Calculated properties

| Crystal | Symmetry | System | Method | Frequency at which the normalised accumulated lattice thermal conductivity for 100 nm crystallites reaches 50% [1/cm] | Frequency at which the normalised accumulated lattice thermal conductivity for 100 nm crystallites reaches 90% [1/cm] |
|---|---|---|---|---|---|
| Hg2GeSe4 | I-4, tetragonal | temperature: 300 K | r2SCAN+rVV10 | 25 | 52 |
| KCaBe2(BO3)2F | P-31c, trigonal | temperature: 300 K | DFT-r2SCAN | 116 | 551 |
| Bi2MgZrO6 | R3, rhombohedral | temperature: 300 K | DFT-r2SCAN | 49 | 200 |
| LiSrAlF6 | P-31c, trigonal | temperature: 300 K | DFT-r2SCAN | 60 | 159 |